{"compound": "clean Si(100)-p(2×2) (buckled dimers) + 6.8 HF/nm²", "system": "recoil ejection of F from the surface, kick along the outward normal to the F atom, which has 1 F-Si bond to the surface and is outermost, 1.18 nm² cell at 0 K", "method": "r²SCAN+rVV10 on r²SCAN geometries", "remark": "the same calculation in r2SCAN missed its lab check on differences between elements' cohesive energies", "frozen-geometry removal energy E_rem of neutral F [eV]": 6.76}
{"compound": "β-Si3N4(0001) with 6.0 F and 6.0 NH per nm²", "system": "recoil ejection of NH from the surface, kick 50° from the outward normal at a random open azimuth to the group NH as a whole, which has 2 N-Si bonds to the surface and whose N lies 1.32 Å below the highest atom, 1.50 nm² cell at 0 K", "method": "r²SCAN+rVV10 on r²SCAN geometries", "remark": "not checked against measurements", "unrelaxed binding energy of NH (cost of removal as a neutral unit, all atoms fixed) [eV]": 7.74}
{"compound": "rearranged form of amorphous SiO2 with OH", "system": "recoil ejection of H from the surface, kick along the outward normal to the H atom, which has 1 H-O bond to the surface and is outermost, 1.45 nm² cell at 0 K", "method": "DFT (r2SCAN)", "remark": "not checked against measurements; a learned potential made the glass", "frozen-geometry removal energy E_rem of neutral H [eV]": 5.48}
{"compound": "(100) face of Si0.5Ge0.5, 2×1 reconstructed and covered with one hydrogen per dimer atom, after gaining 1.6 HCl units per square nanometer", "system": "recoil ejection of GeH2 from the surface, kick along the outward normal to the group GeH2 as a whole, which has 1 Ge-Ge and 1 Ge-Si bonds to the surface and whose Ge lies 1.82 Å below the highest atom, 1.22 nm² cell at 0 K", "method": "HSE06 on r²SCAN geometries", "remark": "not checked against measurements", "unrelaxed binding energy of GeH2 (cost of removal as a neutral unit, all atoms fixed) [eV]": 4.35}
{"compound": "bare monoclinic HfO2(-111) slab", "system": "recoil ejection of Hf from the surface, kick along the outward normal to the Hf atom, which has 6 Hf-O bonds to the surface and lies 0.91 Å below the highest atom, 1.31 nm² cell at 0 K", "method": "RPBE on r²SCAN geometries", "remark": "not checked against measurements", "frozen-geometry removal energy E_rem of neutral Hf [eV]": 22.29}
{"compound": "fluorinated α-Al2O3(1-102), with 8.2 terminal F and 8.2 bridging F per nm²", "system": "recoil ejection of F from the surface, kick along the outward normal to the F atom, which has 1 F-Al bond to the surface and lies 0.01 Å below the highest atom, 1.22 nm² cell at 0 K", "method": "HSE06 on r²SCAN geometries", "remark": "not checked against measurements", "frozen-geometry removal energy E_rem of neutral F [eV]": 6.76}